Calculated properties

- ordered Mg0.5Hg0.25Zn0.25S (I-42m, No. 121): DFT-r2SCAN refractive index for light polarized perpendicular to the c axis 2.280, refractive index n_c (E ∥ c) 2.202